| compound | symmetry | case | theory | remark | result |
|---|---|---|---|---|---|
| Cu2O(100) model of the Cu native oxide, with 5.6 bridging OH sites per nm² | - | reaction HfCl4 → HfCl3* + Cl* at a full inhibitor layer of acetylacetone (enol) (bound by Hacac + OH* → C5H7O2* + H2O; 2.8 per nm²), 1.43 nm² supercell, gas pressure 10 Pa | transition-state theory on rev-vdW-DF2//r2SCAN+rVV10 | not checked against measurements; from a constrained structure, not a true saddle; in the adsorbed product the ligand only bridges to the surface; the product can fall back, so it assumes a further step that takes 1 s; the top may be a constrained point on the way into the layer; with estimated vibrations | log10 of the net rate per site in s⁻¹ at 150 °C, ignoring competing reactions -7.2; log10 of the net rate per site in s⁻¹ at 250 °C, ignoring competing reactions -8.2; log10 of the net rate per site in s⁻¹ at 350 °C, ignoring competing reactions -8.9 |
| InGaZnO4 in a low-density amorphous state at 5.53 g/cm³ | - | O atom (bonded to 1 In, 1 Ga and 2 Zn; to 1 In and 3 Zn without the defect; 3.56 Å from the defect) at interstitial H (charge -1; as a hydroxyl; nearest metals Zn at 2.4 Å, Zn at 2.6 Å, In at 2.8 Å, Zn at 3.2 Å and In at 3.3 Å) | HSE06 on r2SCAN geometries | such values missed their lab check; a learned potential made the glass; metals trap two of the electrons, and in HSE06 such forms are almost never as stable as charge +1; the sign means little, as η is near 1 | C_Q (e²qQ/h) of ¹⁷O -3.50 MHz |
| hexagonal osmium (Os) | No. 194 | free-standing (11-20) slab, 1.78 nm thick,, 13 atomic layers thick, [0001] transport direction, T = 300 K | RPBE on rescaled r2SCAN geometries | not checked against measurements; the relaxation wasn't fully converged; functionals differ widely on its moments | Sharvin conductance per unit width 22.9 G₀/nm; ballistic Landauer conductance per cross-sectional area G/A 0.989 ×10¹⁵ S/m²; per-area ballistic conductance ratio (G/A)/(G/A)_bulk 0.699; bulk-normalized conductivity (CRTA, same τ as bulk) 0.409; majority-spin fraction of the ballistic conductance 49 % |
| hydroxylated (0001) surface of α-Al2O3 with a bridging OH coverage of 15.3 per nm² | - | ordered monolayer of the aminosilane C14H16F17NSi (O-H* + R-SiMe2(NMe2) → O-SiMe2R* + HNMe2, R = 1H,1H,2H,2H-perfluorodecyl), grafting density 3.41 molecules/nm², 2 per simulation cell | BEEF-vdW on rev-vdW-DF2 geometries | not checked against measurements | SAM formation energy per molecule vs the unfunctionalized surface and gas-phase precursor (negative if exothermic) 1.47 eV |
| ZB gallium monoarsenide | - | P_{i}, lowest-energy state along the hop path | r²SCAN | this method missed its lab check | relaxation volume in charge state -1 with the Fermi level at the valence band maximum 25.0 Å³; V_rel (q = -1, E_F = CBM) 7.3 Å³ |
| AlH(hfac)/Ru(0001) | - | hfac: hexafluoroacetylacetonate | r2SCAN+rVV10//rev-vdW-DF2 | the same calculation in rev-vdW-DF2 missed its lab check | formation energy w.r.t. Al(s) + H2O(g) + CH4(g) + HF(g) + H2(g) 5.43 eV |
| zinc blende GaN co-doped with 25% Zn and 25% Zr on the cation sites | - | fully relaxed Ga24Zn12Zr12N48 supercell, one special quasi-random structure | HSE06 on r2SCAN+rVV10 geometries | this method missed its lab check | calculated band gap (counting any defect levels) 2.4 eV |
| amorphous In-Ga-Zn oxide (In:Ga:Zn = 5:1:6) | - | In atom (bonded to 5 O at 2.05 to 2.22 Å), defect-free, quenched sample 2 | LAK on r2SCAN geometries | such values missed their lab check, which had only other elements; a learned potential made the glass | ¹¹⁵In quadrupolar coupling constant C_Q 125 MHz |
| Si dangling bond (three Si back bonds) near the interface of La-doped HfO2/SiO2/Si(001) | - | 0.7 Å into the Si from interface 4, the lower (001) face of Si against SiO2, Fermi level at the VBM of Si, against H2 molecules | HISS | one site in one model; not checked against measurements | E_f from the H-passivated site, q = +1 0.77 eV; E_f from the H-passivated site, q = 0 1.01 eV; E_f from the H-passivated site, q = -1 2.39 eV |
| β-trisilicon tetranitride | - | Cr_{Si}, charge state 0, 2 unpaired spins | PBEsol (partly with r2SCAN force constants) + T-matrix | not checked against measurements; leaves out scattering by the defect's spin or reorientation; this method makes the pure crystal's conductivity far too high | ν_res for phonon scattering 5.0 THz |
| cubic gallium(III) antimonide (GaSb) | No. 216 | shear displacement of 1/2[1-10] across the (111) slip plane, glide-set slip | HSE06 on r2SCAN geometries | not checked against measurements; the cell has little or no gap | unstable stacking fault energy γ_usf with relaxation only normal to the slip plane 2820 mJ/m² |
| alpha-quartz SiO2 | P3221 | As on Si's site next to interstitial H, net spin 0 μB at charge 0 and 1 μB at charge -1 | r²SCAN | it has rearranged away from the named sites; one charge is never the lowest (negative U); one vibration describes it poorly; such values missed their lab check | mean number of phonons emitted (Huang–Rhys factor) on relaxing in charge state 0 from the charge -1 geometry 89; effective vibrational energy ħΩ of the charge 0 state along the 0/-1 configuration coordinate 27 meV; effective vibrational energy ħΩ of the charge -1 state along the 0/-1 configuration coordinate 27 meV; emission FWHM at 0 K for hole capture in charge state -1 0.57 eV |